Simulation summary

r2SCAN gives Y3BiO6 in Cmc21 an E(VB) − E(VB−1) of 0.72 eV.

r2SCAN gives Zr3NiIrPdAl3 in P-6 a Ni–Al nearest-neighbor distance of 2.46 Å, a Pd–Al nearest-neighbor distance of 2.74 Å and a Zr–Ir nearest-neighbor distance of 2.74 Å.